First-principles data

C11H15N5S (P-1) | r2SCAN + spin-orbit coupling | valence-band spin splitting: 0.00 meV | k-linear spin-splitting coefficient of the valence band: 0.00 eV Å | spin splitting ΔCB: 0.00 meV | spin-splitting parameter α of the conduction band: 0.00 eV Å